DFT results

formula & space group & system & theory & result \\
\hline
TaZrCN & P3m1 & +1.2% uniaxial strain along [1-100] & LDA+SOC & calculated band gap 0.00 eV \\
simple cubic Ge & Pm-3m, cubic & - & PET-OMat-S (machine-learned potential) & highest zone-centre vibration of the computed cell 92.73 cm⁻¹ \\